{"formula": "ordered SrZr₀.₅Hf₀.₅O₃", "sg": "P4mm", "xc": "MACE-MPA-0 (machine-learned potential)", "elastic Debye temperature [K]": 429.8}
{"formula": "WRh intermetallic", "sg": "P-6m2", "xc": "vdW-DF-C09", "elastic Debye temperature [K]": 364.6}
{"formula": "In2AsSb", "sg": "Pmn21", "xc": "PET-OMat-S (machine-learned potential)", "elastic Debye temperature [K]": 209.4}
{"formula": "ordered Ga₀.₂Al₀.₈As", "sg": "R3m", "xc": "GFN1-xTB (tight binding)", "elastic Debye temperature [K]": 309.6}
{"formula": "Ca₆PSbCl₆", "sg": "P4/mmm", "xc": "GGA-PBE", "elastic Debye temperature [K]": 329.2}
{"formula": "wurtzite AlN", "sg": "P6₃mc", "experimental value": "Debye temperature = 950 K", "xc": "PBE+D3(BJ)", "elastic Debye temperature [K]": 925.7}
{"formula": "ordered CdSe₀.₅Te₀.₅", "sg": "R3m", "xc": "BLYP", "elastic Debye temperature [K]": 162.2}
{"formula": "B₆Sb", "sg": "R-3m", "xc": "GGA-PBEsol", "elastic Debye temperature [K]": 848.9}
{"formula": "ZnSiN₂", "sg": "R-3m", "xc": "PBE+D3", "elastic Debye temperature [K]": 739.5}
{"formula": "NaSbO2", "sg": "R-3m", "xc": "SevenNet-l3i5 (machine-learned potential)", "elastic Debye temperature [K]": 356.4}
{"formula": "NbCo2Al", "sg": "P4/mmm", "xc": "GGA-PBE", "elastic Debye temperature [K]": 490.5}
{"formula": "cubic CsMnF₃", "xc": "PBE+U", "elastic Debye temperature [K]": 346.1}
{"formula": "hcp Al", "sg": "P63/mmc", "experimental value": "Al (Fm-3m): Debye temperature = 428 K (referred to 0 K)", "xc": "r2SCAN+D3(BJ)", "elastic Debye temperature [K]": 457.5}
{"formula": "CuAu-ordered In₀.₅Ga₀.₅Sb", "sg": "P-4m2", "xc": "GGA-PBEsol", "remark": "doubtful: the k-mesh, or the interpolation on it, may be too coarse", "elastic Debye temperature [K]": 200.5}
{"formula": "BAl₂N₃", "sg": "P3m1", "xc": "GGA-PBEsol", "elastic Debye temperature [K]": 931.2}
{"formula": "ordered Ga₀.₅Al₀.₅P₀.₅Sb₀.₅", "sg": "Pmm2", "xc": "PET-OMat-S+D3(BJ) (machine-learned potential)", "elastic Debye temperature [K]": 333.4}
{"formula": "ZrGeO₄", "sg": "P4/nbm", "xc": "GGA-PBEsol", "elastic Debye temperature [K]": 548.4}
{"formula": "TiSiC₂", "sg": "P3m1", "xc": "GGA-PBE", "elastic Debye temperature [K]": 706.9}
{"formula": "HfTi5N6", "sg": "P-1", "xc": "GGA-PBE", "remark": "doubtful: it relaxed to a cell whose proportions differ from the given one's by over 8%", "elastic Debye temperature [K]": 773.5}
{"formula": "lanthanum yttrium aluminum oxide La₂YAl₃O₉", "sg": "P-3m1", "xc": "r2SCAN+D3(BJ)-ATM", "elastic Debye temperature [K]": 727.8}
{"formula": "PdAg3", "sg": "P-6m2", "xc": "GGA-PBEsol", "elastic Debye temperature [K]": 264.0}
{"formula": "Cd₆SSe₃Te₂", "sg": "P3m1", "xc": "GGA-PBEsol", "elastic Debye temperature [K]": 226.1}
{"formula": "lithium scandium oxide LiScO₂", "sg": "R-3m", "xc": "GGA-PBEsol", "elastic Debye temperature [K]": 687.9}
{"formula": "cobalt cadmium oxide CoCd₃O₄", "sg": "Pm", "xc": "MACE-MPA-0 (machine-learned potential)", "elastic Debye temperature [K]": 249.8}